With rVV10, we obtain for vanadium incorporated on the Pt sublattice (next to 5 S and 1 Se) in Pt4S3Se3Te2 [P1, no. 1] (1 out of 8) a N(E) within ~0.4 eV of E_F of 0.381 states/eV per atom, a degree of spin polarisation around E_F of 22.22 %, a M_tot per cell of 2.006 μ_B and a largest local magnetic moment (spin contribution) of 1.802 μ_B.

With DFT (r2SCAN), we obtain for a neutral Sn-on-Ag antisite defect in MgAg2Sn [P4/mmm, no. 123] (32 atoms per supercell) a N(E) within ~0.4 eV of E_F of 0.305 states/eV per atom.

Calculations on V5GaGe2 [C2/c, no. 15] with DFT-PBEsol yield a N(E) within ~0.4 eV of E_F of 0.831 states/eV per atom.

With DFT (r2SCAN), we obtain for Hf substituting for Zr (next to 6 Au and 4 Pt) in Zr2PtAu3 [P4mm] (1 in 8) a N(E) within ~0.4 eV of E_F of 0.370 states/eV per atom.